formula; symmetry; case; theory; result; experiment
HfSSe; P3m1; -0.5% biaxial strain in the (0001) plane; B3PW91; calculated band gap 1.73 eV; -
B2 In1 N2 Sb1; P3m1, #156; P = 6 GPa; PBEsol+D3(BJ); density of states within about 0.2 eV of the Fermi level 0.128 states/eV per atom; -
C2 Nb1 Si1; P3m1, #156; under uniaxial strain of +1.5% in the [1-100] direction, other dimensions fixed; PBEsol; "density of states within about 0.4 eV of the Fermi level 0.409 states/eV per atom; energy relative to the unstrained cell 2.678 meV/atom; uniaxial stress, positive in tension 5.074 GPa"; -
La3 Nb1 O7; Cmcm, #63; -; LDA; calculated band gap 2.83 eV; La3 Nb1 O7 (phase not stated): band gap = 3.9 eV (powder)